Calculated properties

| Compound | Space group | System | Method | Remark | Result |
|---|---|---|---|---|---|
| indium phosphide | F$\bar{4}$3m, #216 | In-core undissociated 60° dislocation with Si on the P site,, Burgers vector 1/2⟨110⟩, line along ⟨110⟩, glide plane (111), core structure: glide set, with a 5/7 ring and a single period, one defect per 16.7 Å of line | r2SCAN | - | distance from Si to its nearest atom (in the bulk, charge -1) 2.53 Å; Löwdin charge of Si (in the bulk, charge -1) -0.29 e |
| gas-phase reaction TaI$_5$ + CH$_3$SH → Ta(CH$_3$S)I$_4$ + HI | - | - | CCSD(T)//ωB97X-D3(BJ) | the same calculation in ωB97M-V missed its lab check on transition metals' reaction enthalpies | reaction enthalpy at 298 K 6.5 kJ/mol |
| TiSi2 | Cmcm | interstitial C, another low site, C next to 3 Si and 2 Ti, 1.77 Å from the nearest ideal Ti site | PBEsol on rescaled r2SCAN geometries | not checked against measurements | relative energy (above r2SCAN's most stable site, which has C next to 3 Si and 2 Ti; without zero-point energy) 0.11 eV |
| amorphous In-Ga oxide (In:Ga = 2:1) | - | O atom (bonded to 4 In; 1.94 Å from the defect) at an O vacancy (charge +2; the missing O was bonded to 2 In and 1 Ga; nearest metals In at 2.0 Å, In at 2.1 Å, Ga at 2.4 Å, In at 2.9 Å and Ga at 3.4 Å) | r2SCAN | such values missed their lab check; a learned potential made the glass; includes a lasting rearrangement of the glass | quadrupole coupling C_Q of ¹⁷O -2.33 MHz; field-gradient asymmetry η 0.75 |
| amorphous InGaZnO$_4$ quenched at 3 K/ps | - | O atom (bonded to 2 In, 1 Ga and 1 Zn; 2.99 Å from the defect) at an O vacancy (charge +2; the missing O was bonded to 2 In and 1 Ga; nearest metals In at 2.0 Å, Ga at 2.1 Å, Ga at 2.5 Å, In at 2.7 Å and Ga at 3.3 Å) | r2SCAN | such values missed their lab check; a learned potential made the glass | quadrupole coupling C_Q of ¹⁷O -2.25 MHz; field-gradient asymmetry η 0.84 |
| Si dangling bond back-bonded to three N atoms near the interface of Si$_3$N$_4$ on the polar faces of Al$_{0.25}$Ga$_{0.75}$N | - | 5.1 Å into the amorphous Si3N4 from interface 2, the N face, (000-1), of Al0.25Ga0.75N against Si3N4, total charge 0, reaction: Si• + NH3 → Si-NH2 + H | HISS | one path at one site in one model; the bonds that change differ from those named; an end point may not be fully relaxed; not checked against measurements | reverse barrier 0.38 eV |
| short-circuited NbN(111)/HfO$_2$(001)/NbN(111) capacitor with a polar Pca2_1 film and N-terminated electrodes | - | thickness: 8 cation planes, electrodes: NbN (B1) strained to the film, model: abrupt single-domain, P reference: cubic fluorite | HSE06 band edges on the r2SCAN+rVV10 line-up | this method missed its lab check; an electrode reconstructed | hole barrier (interface that the polarization points toward) 1.45 eV |
| amorphous Si3N4 with 4.3 NH2 and 4.3 NH per nm² | - | band of the symmetric N-H stretch of NH2 bonded to Si (2 modes per cell) at the reacting site before the step N-H* + HfCl4 → N-HfCl3* + HCl, 1.2 nm² cell | rev-vdW-DF2 | one small patch, and a learned potential made the glass | mean length of the stretching bonds 1.022 Å |
| amorphous HfO2 with 6.7 OH per nm² | - | recoil ejection of Hf(OH) from the surface, kick along the outward normal to the group Hf(OH) as a whole, which has 6 Hf-O bonds to the surface and whose Hf lies 2.22 Å below the highest atom, 1.19 nm² cell at 0 K | r2SCAN molecular dynamics | not checked against measurements; it probably comes clear as an ion, and the cost of making it neutral is counted; may be off, as the trajectory didn't conserve energy well; it passes close to another atom; a learned potential made the glass; the threshold for a recoil of one of its atoms alone could be quite different | threshold recoil energy (at which the Hf leaves as Hf(OH)5) 14.7 eV |
| regular Al-O bonding site near the all-amorphous interface of Al$_2$O$_3$ on SiO$_2$ | - | 0.1 Å into the amorphous Al2O3 from interface 2, total charge 0, reaction: Al-O + H2 → Al-H + H-O | HISS + transition-state theory with a kT/h prefactor | one path at one site in one model; the bonds that change differ from those named; more than one step, with one saddle converged; not checked against measurements | log10 of the zero-point-corrected forward rate per second (at 125 °C) -14.4; log10 of the zero-point-corrected forward rate per second (at 400 °C) -3.0; log10 of the zero-point-corrected reverse rate per second (at 125 °C) -1.8; log10 of the zero-point-corrected reverse rate per second (at 400 °C) 4.4 |
| intermetallic Al$_3$Ni | Pnma, #62 | (v$_{Al}$ + N$_{i}$) complex, Al vacancy at Wyckoff 8d | RPBE + defect scattering theory | not checked against measurements; only metastable, as the same atoms are lower as a pair | residual resistivity in the dilute limit (averaged over directions) 44.0 μΩ cm per at.% |
| (0001) face of bare titanium | - | ordered monolayer of the amine C4H11N (R-NH2 → RNH2*, R = butyl), 1-molecule cell, 4.49 molecules/nm² | rev-vdW-DF2 | this kind of calculation missed its lab check; r2SCAN+rVV10's magnetism here may be an artefact; such tilts were far too large; without spin, though the layer may be magnetic | tilt of the tails from the surface normal 24 degrees |
| Hf-for-Ta substitution in amorphous Ta$_{39}$Al$_{14}$N$_{47}$ | - | mean value over the sites sampled | RPBE on r2SCAN geometries | not checked against measurements; a learned potential made the glass | substitution energy (against bulk Hf and bulk Ta) -0.87 eV |
| monoclinic ZrO2 | P21/c | Co on Zr's site, charge -1, spin 2, about C1 symmetry, nucleus: Co with 5 O at 1.89 to 2.30 Å, part of the defect and with the most spin | DD-PBE0 on HSE06 geometries | not checked against measurements | quadrupole coupling eQVzz/h of ⁵⁹Co 181 MHz |
| carbon | Fd$\bar{3}$m, #227 | (v$_{C}$ + Mg$_{C}$) complex, net spin moment: 3 μB for charge -1, 2 μB for charge -2 | HISS | the spin is unsure; such values missed their lab check | vertical emission energy if radiative (electron capture at charge -1) 2.31 eV; vertical photoionization energy (electron release from charge -2) 2.71 eV; vertical emission energy if radiative (hole capture at charge -2) 3.31 eV; vertical photoionization energy (hole release from charge -1) 3.71 eV |
| bond-cleaving attack of water, assisted by NH$_3$, on the Si–O bond of the SiON cluster model Si(NH$_2$)$_3$-OSiH$_3$ in the aqueous phase | - | 3 additional explicit water molecules, 1 M etchant, associative mechanism | PBE0-D3(BJ)/SMD//B3LYP-D4 | this method missed its lab check; the change with temperature is unreliable; probably overstates the barrier, as another protonated group would leave first | log10 of the Eyring rate per bond in s⁻¹ (80 °C, 1 mol/L of etchant) 1.9 |
| one S atom on free-standing monolayer 1H-WSe2 with one Se vacancy in the upper face | - | - | rev-vdW-DF2 on r2SCAN+rVV10 geometries | barely checked against measurements | binding energy (at its deepest site, against the free atom, positive if bound) 6.42 eV; energy relative to an adatom on the pristine sheet (at its deepest site) -4.63 eV |
| titanium aluminum nitride TiAlN$_2$ | I4$_1$/amd, #141 | point defect B$_{i}$, most stable position, B coordination: 3 N + 1 Al, B precursor: B$_2$H$_6$, by-product: H$_2$ | r2SCAN | not checked against measurements | solution energy (without zero-point energy) 5.95 eV; solution energy (with zero-point energy) 5.66 eV |
| alpha-Al2O3 | R-3c | C on O's site next to interstitial H, net spin 1 μB at charge +2 and 0 μB at charge +1, in a metastable form at charge +2 | r2SCAN | one charge is never the lowest (negative U) | mass-weighted displacement ΔQ between the charge states (+2/+1) 1.81 amu^½ Å; largest displacement of an atom between the charge states (+2/+1) 0.45 Å |
| clean Ge(001)-(2×1) apart from the reaction site | - | reaction CH3* + H* → CH4(g) (recombinative desorption) at neighbouring atoms of two dimers in one row (Ge-CH3 and Sn-H), 2.56 nm² slab cell | transition-state theory on RPBE//r2SCAN+rVV10 | r2SCAN+rVV10 missed its lab check on barriers | log10 of the rate constant of crossing the barrier in s⁻¹ (300 °C) -5.4; log10 of the rate constant of crossing the barrier in s⁻¹ (400 °C) -2.7; log10 of the rate constant of crossing the barrier in s⁻¹ (500 °C) -0.6 |
| reaction Al(CH3CH(CH2)CH3)I* → Al(CH3CH(CH2)CH3)* + I* on Al/Cu-terminated η2-CuAl(001) (axes b < c < a) | - | - | rev-vdW-DF2 | this method missed its lab check | activation barrier from the adsorbed reactant 0.17 eV |
| F-decorated V_O near the interface between Al$_2$O$_3$ and cation-terminated In$_{0.5}$Ga$_{0.5}$As(001) | - | d = 0.1 Å into In$_{0.5}$Ga$_{0.5}$As, measured from interface 1 (Al$_2$O$_3$ on the upper, cation-terminated (001) face of In$_{0.5}$Ga$_{0.5}$As) | r2SCAN | one site in one model; includes a wider rearrangement of the stack; not checked against measurements | binding energy (positive if bound) relative to a free F atom (charge 0 before and after) 3.85 eV; binding energy (positive if bound) relative to a free F atom (charge -1 before and after) 5.83 eV; binding energy (positive if bound) relative to a free F atom (Fermi level at the VBM of In0.5Ga0.5As) 4.89 eV; binding energy (positive if bound) relative to a free F atom (Fermi level at mid-gap of In0.5Ga0.5As) 4.80 eV; binding energy (positive if bound) relative to a free F atom (Fermi level at the CBM of In0.5Ga0.5As) 4.70 eV |
| aluminum arsenide | - | point defect O$_{As}$, net spin moment: 1 μB for charge 0, 0 μB for charge -1 | r2SCAN | such values missed their lab check | relaxation energy (charge 0, from the geometry of charge -1) 0.86 eV; relaxation energy (charge -1, from the geometry of charge 0) 0.64 eV |
| alpha-cristobalite SiO$_2$ (101) surface carrying 4.9 × 10¹⁴ single silanols/cm² | - | band of the Si-O stretch of OH bonded to Si (mixed with the motion of the slab's own bonds; bend of OH bonded to Si; 6 modes per cell) at the reacting site after the step O-SiMe3* + WF6 → O-WF5* + SiMe3F (earlier: SiMe3(NMe2) binds at O-H and loses NMe2 as HNMe2), lateral cell size 1.6 nm² | r2SCAN+rVV10 | such values missed their lab check in r2SCAN+rVV10; the product may have lower forms | harmonic wavenumber (intensity-weighted mean) 970 cm-1; harmonic wavenumber with D in place of H 943 cm-1 |
| SiH$_2$CH$_3$* → SiHCH$_3$* + H* on Si/Ti-terminated Ti$_5$Si$_3$(0001) | - | - | harmonic transition-state theory on rev-vdW-DF2 | this method missed its lab check on barriers; the program warned about an electronic state | log10 of the forward rate constant in s⁻¹ (200 °C) 6.1; log10 of the forward rate constant in s⁻¹ (300 °C) 7.3; log10 of the forward rate constant in s⁻¹ (400 °C) 8.1; log10 of the backward rate constant in s⁻¹ (300 °C, per site at unit coverages) 2.5 |
| sandwich of non-crystalline ZrO$_2$ between TiN(001) slabs (oxygen content raised by 5.2 atoms per nm²) | - | N atom (bonded to 1 N at 1.41 Å and 4 Ti at 2.02 to 2.26 Å; 2.7 Å from the defect's centre; in the electrode's outer plane) at interstitial O (2.3 Å into the electrode from the electrode's outer plane) in a stack | PBEsol ΔSCF on r2SCAN geometries | atoms' shifts narrowly missed their lab check; one small model of the interface; includes a wider rearrangement of the stack; atoms move off their sites | core-level N 1s binding-energy shift (relative to the same atom without the defect) 1.10 eV; initial-state part of the N 1s shift (relative to the same atom without the defect) 0.79 eV; final-state (screening) part of the N 1s shift (relative to the same atom without the defect) 0.31 eV |
| amorphous InGaZnO_x (In/Ga/Zn molar ratio 2/1/2) | - | O atom (neighbours Ga at 1.93 Å (which has 3 O), In at 2.06 Å (5 O), In at 2.08 Å (4 O); 2.99 Å from the defect) at an O vacancy (charge 0; the missing O was bonded to 1 In, 1 Ga and 1 Zn; nearest metals Ga at 1.7 Å, Zn at 1.8 Å, Zn at 2.6 Å, In at 2.9 Å and Ga at 3.7 Å), 1 eV broadening, energies calibrated against the measured ZnO peak | LAK with a full core hole on r2SCAN geometries | such values missed their lab check; a learned potential made the glass | onset of the O K-edge absorption (where the cross-section reaches 0.25 Mb) 531.06 eV; centroid of the O K-edge absorption (over 528 to 548 eV) 538.23 eV; peak energy of the O K-edge absorption (1st of 2 peaks) 534.5 eV; peak energy of the O K-edge absorption (2nd of 2 peaks) 539.0 eV |
| gallium nitride | - | (Mn$_{Ga}$ + B$_{Ga}$) complex, charge 0, C1 symmetry, local vibrational mode: the 5th highest of 9, mostly of atoms other than the defect's B, in a phonon gap | r2SCAN | its lab check passed, but had no case like this | isotope shift of the harmonic wavenumber (¹⁵N in place of ¹⁴N at a nearby N) -7.7 cm-1 |
| vanadium nitride | P$\bar{6}$m2, #187 | point defect Si$_{N}$, Δμ$_i$ ≤ 0 and vacancy E$_f$ ≥ 0 as the only bounds on the rich limits, no limits from other compounds | RPBE on r2SCAN geometries | not checked against measurements | solution energy (V-rich, Si from bulk Si) 3.90 eV; solution energy (N-rich, Si from bulk Si) 5.85 eV |
| (0001) face of bare cobalt | - | ordered monolayer of the thiol C12H26S (R-SH → RS* + ½ H2, R = dodecyl), 2-molecule cell, 5.44 molecules/nm² | rev-vdW-DF2 | this kind of calculation missed its lab check; such tilts were far too large | mean tilt of the tails from the surface normal 22.5 degrees |
| regular Hf atom (as a self-trapping site) near the interface of HfO2/nitrided SiO2 on Si(001) | - | 0.5 Å into the amorphous SiO2 from interface 3, the second interface of SiO2 with HfO2, at a site bonded to 2 N + 3 O, Fermi level at the VBM of Si | HISS | one site in one model; not checked against measurements | formation energy from the neutral site as built (charge 0) 0.00 eV |
| amorphous In-Ga-Zn oxide (In:Ga:Zn = 2:3:1) | - | O atom (bonded to 1 In and 2 Ga; 2.96 Å from the defect) at interstitial H (charge -1; as a hydroxyl; nearest metals Ga at 2.4 Å, Ga at 2.8 Å, Zn at 2.8 Å, In at 2.9 Å and In at 3.1 Å) | r2SCAN | such values missed their lab check; a learned potential made the glass; it may ionize in a larger cell; metals trap two of the electrons, and in HSE06 such forms are almost never as stable as charge +1; includes a lasting rearrangement of the glass | quadrupole coupling C_Q of ¹⁷O 5.99 MHz; field-gradient asymmetry η 0.21 |